Calculated properties

formula; space group; system; functional; remark; result
RbC8; P6/mmm; under biaxial strain of +3% in the (0001) plane; CHGNet 0.3.0 (machine-learned potential); doubtful: it relaxed to a cell whose proportions differ from the given one's by over 8%; "energy relative to the unstrained cell 40.38 meV/atom; mean in-plane stress, positive in tension 15.34 GPa"
Ba3SrNb2O9; P-3m1; uniaxial [0001] strain of +1%; GGA-PBEsol; -; "energy relative to the unstrained cell 0.280 meV/atom; uniaxial stress, positive in tension 0.715 GPa"
PbSnSeTe; P4/mmm; +2% uniaxial strain along [110]; GGA-PBEsol; -; "energy relative to the unstrained cell 4.437 meV/atom; uniaxial stress, positive in tension 2.343 GPa"
rutile SnO2; -; +1.5% axial strain along [001] at fixed cross-section; rigid-ion Morse (force field); -; "energy relative to the unstrained cell 3.430 meV/atom; uniaxial stress, positive in tension 6.048 GPa"